Computed values

r²SCAN on HSE06 geometries run on wurtzite AlN in P63mc, K on Al's site, charge +1, spin 3/2, about C3v symmetry, nucleus: N with 3 Al at 1.82 to 1.83 Å and 1 K at 2.39 Å, 3.78 Å from the atom with the most spin (remark: a state with opposed spins is lower; the ground state is unsure) finished: e²Qq/h (¹⁴N) = -0.12 MHz, integrated spin magnetization in the atom's Voronoi volume = 0.101 electrons
DD-RSH-CAM run on 2H-molybdenum(IV) selenide, Bi incorporated on the Mo sublattice finished: nearest-neighbour Bi–Se distance, charge state +1 = 2.72 Å, displacement of Bi from the lattice site in charge state +1 = 0.06 Å, nearest-neighbour Bi–Se distance, charge state 0 = 2.71 Å, displacement of Bi from the lattice site in charge state 0 = 0.18 Å, nearest-neighbour Bi–Se distance, charge state -1 = 2.72 Å, displacement of Bi from the lattice site in charge state -1 = 0.24 Å
HSE06 ΔSCF on r²SCAN+rVV10 geometries run on pristine GaN (10-10) facet, C atom (bonded to H, 2 C and Pt) of intact adsorbed Pt(MeCp)Me3, adsorbed at a surface density of 1.01 × 10¹⁴ per cm² (remark: its lab check passed, but had no case like this; partly dissociated, with a bond stretched by over 18%; at best metastable, as a reacted form is lower) finished: C 1s core-level binding energy (CLBE, from the surface's pre-adsorption vacuum level, aligned to one measured peak) = 289.14 eV
DFT-PBEsol run on polar orthorhombic HfO2 (space group Pca2_1) with 6.25% of the cations replaced by Al and 3.12% by W, mechanically free, single Hf29Al2WO64 SQS, monodomain, long axis as 1, polarization as 3, sign of P taken from the fluorite reference (remark: not checked against measurements) finished: thin-film piezoelectric coefficient d33,f along c, substrate-clamped = -4.29 pm/V
r²SCAN+rVV10 run on α-cristobalite SiO2 cut along the (101) plane and hydroxylated to 4.9 Q³ Si–OH groups per nm², etch step (*O)3SiF + H2O(g) → (*O)2SiF(OH) + *OH (H2O breaking the Si-O back bond; biaxially strained by -4%), lateral cell size: 1.50 nm² finished: Si-O distance at the transition state (a bond that the reaction forms) = 1.80 Å, O-H distance at the transition state (a bond that the reaction forms) = 1.32 Å, oxygen–hydrogen separation in the transition state for the bond that breaks = 1.13 Å, silicon–oxygen separation in the transition state for the bond that breaks = 2.00 Å, TS imaginary frequency (lower bound) = 734 1/cm
LAK ΔSCF on r²SCAN geometries run on amorphous In-Zn oxide (In:Zn = 2:1), O atom (neighbours Zn at 2.02 Å (which has 4 O), In at 2.15 Å (6 O), Zn at 2.16 Å (4 O), In at 2.26 Å (6 O); 3.03 Å from the defect) at interstitial H (charge -1; as H on metal; nearest metals Zn at 1.6 Å, Zn at 2.2 Å, Zn at 2.7 Å, In at 2.8 Å and Zn at 3.0 Å) (remark: not checked against measurements; a learned potential made the glass; usually not the lowest form at this charge; includes a lasting rearrangement of the glass; without the cell's charged background, about 0.2 eV higher per unit of positive charge) finished: O 1s chemical shift in binding energy, referenced to the average of all O sites in the defect-free film = -0.27 eV
PBEsol ΔSCF on HSE06 geometries run on simulation model 2 of a non-crystalline SiO2 layer over non-crystalline InGaZnO4, added N atom (bonded to 1 H at 1.01 Å and 2 Si at 1.69 to 1.70 Å; 5.9 Å into the amorphous SiO2 from the other interface) at an O vacancy with added NH (charge 0; 6.3 Å into the amorphous SiO2 from the interface) in a stack (remark: atoms' shifts narrowly missed their lab check; one small model of the interface) finished: N 1s peak position (binding energy, amorphous InGaZnO4 VBM at zero, calibrated to one experimental peak) = 396.73 eV
HSE06 on r²SCAN geometries run on amorphous oxide of Ga and Zn in the atomic ratio 1:1, O vacancy holding one H (charge 0; as H on metal; the missing O was bonded to 1 Ga and 3 Zn; nearest metals Zn at 1.8 Å, Ga at 1.9 Å, Zn at 1.9 Å, Zn at 2.0 Å and Zn at 3.7 Å) (remark: not checked against measurements; a learned potential made the glass; it may ionize in a larger cell; this form is never the stable one in HSE06) finished: standard deviation σ of the entire In, Ga and H hyperfine pattern in ESR = 3.9 mT, residual In, Ga and H hyperfine-induced ESR width without the dominant nucleus (SD of the full spectrum about its centre) = 2.7 mT, spin PR (fraction of the ~160-atom supercell) = 0.040
r²SCAN on r²SCAN+rVV10 geometries run on bare monoclinic ZrO2(-111), Cl atom (in Cl3Si; bonded to Si) of the adsorbed product of the step SiCl3* → SiCl2* + Cl* (earlier: Si2Cl6 dissociates at its bond to SiCl3; SiCl3 = trichlorosilyl), coverage 0.75 per nm² (remark: the product may have lower forms) finished: Cl Bader charge (ground state) = -0.74 e, Q_Bader of Cl (final state, incl. core-hole charge) = 0.01 e, core-hole-induced increase in the adsorbate's Bader electron count (overestimates CT) = 0.22
r²SCAN+rVV10//rev-vdW-DF2 run on reaction Al(Me-amd)(C2H5)2* → Al(C2H5)2* + Me-amd* on Al/Cu-terminated η2-CuAl(001) (axes b < c < a), Me-amd: N,N'-dimethylacetamidinate (remark: the same calculation in rev-vdW-DF2 missed its lab check) finished: activation energy from the adsorbed reactant = 0.14 eV, transition-state energy relative to the gas-phase reactant = -1.83 eV
r²SCAN ΔSCF on r²SCAN+rVV10 geometries run on bare NiSi(010), in the setting Pnma, whose b is the shortest axis, surface Ni atom (bonded to 5 Si, and to Cl of the adsorbate; 0.2 Å above the adsorbate-free surface's top heavy atom) beside reacted WCl5 (split into Cl4W (on Ni and Si) and Cl (on Si)), coverage 0.89 per nm² (remark: its lab check passed, but had no case like this; the thin slab distorts; the surface is metastable, as it has a lower form; other products may be lower) finished: Ni 2p3/2 relative binding energy (substrate line set to zero) = -1.21 eV, initial-state component of the Ni 2p3/2 binding energy shift with respect to the substrate line = -0.86 eV, screening component of the substrate-referenced nickel 2p3/2 binding-energy shift = -0.35 eV
DFT-r2SCAN run on an extra F atom in amorphous Ta50Si20N30, in one cell, at the highest saddle of the easiest endless path, with nearby atoms Ta 2.02, Si 2.27, Ta 2.36, Ta 2.50 Å away, without zero-point energy (remark: not checked against measurements; the glass itself settled at a site, which makes this unsure; for H in metallic glasses such barriers are mostly above the measured ones; a learned potential made the glass) finished: diffusion activation energy = 2.96 eV
HISS run on monoclinic HfO2 in P21/c, vacancy of Hf next to interstitial H, net spin 0 μB at charge +1 and 1 μB at charge 0, in a metastable form at charge 0 (remark: a lower electronic state was found; the carrier changes its orbital on the way; one vibration describes it poorly; from an extrapolated curve; such barriers missed their lab check, and real ones can be far lower) finished: classical barrier for electron capture at charge state +1 (configuration-coordinate diagram) = 0.02 eV
HSE06 on r²SCAN+rVV10 geometries run on cell of 16 CaO formula units in the NaCl structure with 1 Ba substituting for Ca, at equilibrium lattice parameters (remark: not checked against measurements) finished: energy relative to 0.937 rock-salt CaO + 0.063 rock-salt BaO = 69.3 meV per formula unit
DD-PBE0 on r²SCAN geometries run on Zr_i in amorphous Si3N4, charge state +4, EF at midgap, averaged over the lowest-energy site of each cell (remark: not checked against measurements; a learned potential made the glass; the guest binds to a flaw of the glass in some cells) finished: E_sol (ref. free Zr atom) = -3.66 eV
r²SCAN+rVV10//rev-vdW-DF2 run on H2 adspecies on the Al termination of NiAl(100) (remark: the same calculation in rev-vdW-DF2 missed its lab check) finished: E_ads (negative if bound) = -0.03 eV
B3LYP-D4/C-PCM run on the first transition state in the aqueous cleavage of the W-O bond of WO2(OH)-OWO2OH (a cluster model of WO3) by two HF, 3 further explicit waters, etchant at 1 mol/L, its parts already together, a path on which the metal first binds the new group; at this point: W-F forms and H transfer finished: interatomic distance r(W-O) for the bond to the departing group = 1.924 Å, magnitude of the imaginary frequency ν‡ = 114 1/cm, d(W–F) of the forming bond = 3.046 Å, bond angle between the attacking and departing groups = 69 degrees
RPBE//rev-vdW-DF2 run on Co(CO)3(NO) adsorbed on Co/Si-terminated CoSi(100) precovered with 12.8 H per nm², 1.17 nm² cell (remark: the same calculation in rev-vdW-DF2 missed its lab check on clean surfaces; the layer rearranges into a higher form than its reference, and a lower one may exist; an adsorbed state may be short-lived; it may split as it lands) finished: E_ads (negative if bound) = 1.30 eV
DFT-r2SCAN run on titanium disilicide in Fddd, freestanding 1.24-nm-thick (111)-oriented thin film, a the shortest and c the longest lattice parameter, 20-atomic-layer film, Si-terminated top and bottom by a cut 0.28 Å above the next Si layer, F coverage of 4.4 atoms/nm² as an ordered layer on the top face, temperature 300 K, transport direction [10-1] (remark: not checked against measurements) finished: width-normalised ballistic conductance for a chemical potential shift of -0.2 eV = 6.08 G₀/nm, width-normalised ballistic conductance for a chemical potential shift of -0.1 eV = 6.01 G₀/nm, width-normalised ballistic conductance for a chemical potential shift of +0.1 eV = 5.81 G₀/nm, width-normalised ballistic conductance for a chemical potential shift of +0.2 eV = 5.80 G₀/nm
DD-r²SCAN run on bixbyite In2O3 in Ia-3, vacancy of In next to a vacancy of O, on the In site with 6 O neighbours at a mean 2.19 Å, net spin 2 μB at charge +3 and 1 μB at charge +2 (remark: the same atoms are lower as another defect) finished: mass-weighted lattice relaxation ΔQ between the +3 and +2 charge states = 2.98 amu^½ Å, peak atomic displacement for the +3/+2 charge-state pair = 0.17 Å
DFT-HSE06 run on zinc-blende Si0.5Ge0.5, complex of the Si vacancy and Sb incorporated on the Si sublattice, chemically ordered alloy, total spin moment of 0 μ_B in the +1 charge state and 1 μ_B in the 0 charge state (remark: the same atoms are lower as another defect; the spin is unsure) finished: (+/0) donor level above the valence band = 0.25 eV, (+/0) donor level below the conduction band = 0.84 eV
ωB97M-V/SMD//B3LYP-D4 with no outer waters run on [Sn(C3H2O4)(OH)]⁻ in aqueous solution, distorted trigonal pyramidal, singlet, ligand bound by 2 carboxyl O; ligand, in any protonation state: malonate finished: Sn–O(carboxyl) Wiberg bond index = 0.42, Sn–OH Wiberg bond index = 0.64
DFT-PBEsol run on hafnium at the coincidence-lattice interface of copper (111) with the titanium-terminated (111) face of TiN, area per solute 0.66 nm², supercell with 4:3 surface cells, rotation angle 30°, in-plane strains in TiN of -2.4% and -2.4% (remark: the same calculation in r2SCAN missed its lab check; an idealized interface, with no sites tried inside the TiN; the conductor would break within itself first) finished: free-surface minus interface segregation energy per solute atom (Rice-Wang, negative = embrittling), with the solute on the Cu fracture surface = -0.10 eV
harmonic transition-state theory on RPBE//rev-vdW-DF2 run on surface reaction CH3CH(CH3)OH_ads → CH3CH(CH2)OH_ads + H_ads on Rh(111) with 9.9 × 10¹⁴ cm⁻² of preadsorbed F, periodic surface cell of 1.01 square nanometres (remark: any barrier to entering the layer is left out; may be too fast, as any rise to the separated fragments isn't counted) finished: log₁₀ of the reaction probability per gas-surface collision at 300 °C, without blocking by the layer = -11.9